Calculated properties

compound, space group, case, method, remark, calculated band gap [eV], lab value
SiO2, I41/amd, -, PBE0, -, 9.22, "SiO2 (quartz, P3121): band gap = 9.0 eV (approximate)"
wurtzite-stannite SnHgAg2Se4, -, "uniaxial ε_[010] = +3%, ε⊥ = 0", hybrid DFT (HSE06), -, 0.44, -
CoFeBaP2, I-4m2, -, DFT (PBEsol), -, 0.00, -
Ni5Cu, P-6m2, -, HISS, -, 0.00, -
La8Sb3As2S3, C2/m, +1% uniaxial strain along [001], hybrid DFT (HSE06), -, 0.00, -
ordered Hf2Ta0.5Nb0.5Se3Te3, P1, -, hybrid DFT (HSE06), -, 0.00, -
VNbO4, Cmm2, spins up-up-down, DFT (r2SCAN), -, 0.00, -
Ca2NiN2, I4/mmm, +3.6% shear strain between [001] and [110], HSEsol, -, 2.35, -
W2Zr3, I4/mmm, at the lattice parameters of Ta3W2, hybrid DFT (HSE06), -, 0.00, -
ScSe5, Cmcm, -, optB88-vdW, -, 0.00, -
Ti2LuMg3N3O3, C2/m, -, DFT (PBEsol), -, 0.00, -
PtNb2W, Amm2, at the lattice parameters of WMo2Pt, hybrid DFT (HSE06), -, 0.00, -
SnFeNbLi, F-43m, under biaxial strain of +1% in the (001) plane, optB86b-vdW, -, 0.62, -
MnMgRb2F6, Fm-3m, alternating spin-up and spin-down (001) planes, TPSSh, -, 5.11, -
mu-Ni6Nb7, -, -, r2SCAN-L, -, 0.00, -
AlMn, Pm-3m, "+1% equibiaxial strain in (110), other strain components zero", hybrid DFT (HSE06), -, 0.00, -
CTe2, Pbcn, -, HSE06+D3, -, 1.60, -
BiAg3O4, Fmm2, -, HISS+SOC, doubtful: so small a gap may close between the k-points, 0.10, -
InCdPS, R3m, -, B3LYP, -, 1.65, -
ZnNa2SiTe4, I-4, -, SCAN0, -, 3.30, -
ScTe, P6_3/mmc, under biaxial strain of +0.75% in the (10-10) plane, hybrid DFT (HSE06), -, 0.00, -
GeWSSe3, Pm, on the lattice of SnWSSe3, hybrid DFT (HSE06), -, 0.00, -
C4H4N8, P21/c, at 1 GPa, HSE06+D3, -, 3.48, -
PbRb2Br2I2, I4/mmm, -, WC, -, 1.90, -
BiAl2O5, C2/c, at the lattice parameters of In2BiO5, hybrid DFT (HSE06), -, 0.00, -
Ga2ZnRh2La3, Imm2, -, HSE12s, -, 0.00, -
CdLaCsTe3, Cmcm, under uniaxial strain of +0.75% in the [100] direction, B3LYP, -, 2.86, -
SrNa4Te2F2, P4/mmm, at 4 GPa, r2SCAN+D3(BJ), -, 0.47, -
ZrSiSe4, I4_1/a, -, hybrid DFT (HSE06), -, 0.45, -
NbNi2Ge2, I4/mmm, -, hybrid DFT (HSE06), -, 0.00, -
CoMnV6, Cmmm, P4/mmm ordering, HISS, -, 0.00, -
ordered MgZr0.5Ti0.5Pt2Bi2, I-4, at the lattice parameters of Mg2ZrTiNi4Bi4, DFT (PBEsol), -, 0.00, -